Simulation summary

BaCa2I2Br4 (space group C2)
functional: DFT-r2SCAN
mean distance from Br to its 3 nearest neighbours: 3.004 Å
mean distance from I to its 3 nearest neighbours: 3.274 Å

stannite Ag₂CdSnSe₄, under biaxial strain of +4.5% in the (110) plane
functional: PET-OMat-S (machine-learned potential)
energy relative to the unstrained cell: 24.29 meV/atom
mean in-plane stress, positive in tension: 2.893 GPa